compound  space group  system  method  result
Ga₂Si₂O₇  P2₁/c  -  DFT-HSE06  computed band gap 5.89 eV
CuTi₅Sb₃  P6₃/mcm  -  Ziman's formula (on r2SCAN's electron-phonon coupling, with PBEsol's spin-orbit correction)  temperature coefficient of the phonon-limited resistivity at 300 K (r2SCAN, with any spin-orbit correction) 0.370 % per K
Ta₂Ti₃C₄  P3̄m1  spin-orbit: if heavy  the bands' velocities (r2SCAN, with PBEsol's spin-orbit correction)  plasma frequency (r2SCAN, with any SOC correction) 3.60 eV
AlNi₃Ca₃  Cmcm  -  DFT-r2SCAN  r2SCAN resistivity of a square wire of width 8 nm at 300 K, including any spin-orbit correction 21.0 μΩ·cm; Drude relaxation time at 300 K (r2SCAN, with any spin-orbit correction) 21.4 fs; resistivity due to phonon scattering at 77 K, calculated with Ziman's formula 3.36 μΩ·cm; plasma frequency (r2SCAN, with any SOC correction) 3.29 eV; temperature coefficient of the phonon-limited resistivity at 300 K (r2SCAN, with any spin-orbit correction) 0.362 % per K; maximum-to-minimum directional resistivity ratio from r2SCAN with any spin-orbit coupling correction 4.23